First-principles data

crystal	space group	system	method	volume [Å^3/atom]
In4B4As3P5	Pmm2, no. 25	-	PBE+D3	18.8
Mg5ZnO6	P31m, no. 157	+1% biaxial strain in the (10-10) plane	PET-MAD-S 1.6 (machine-learned potential)	11.9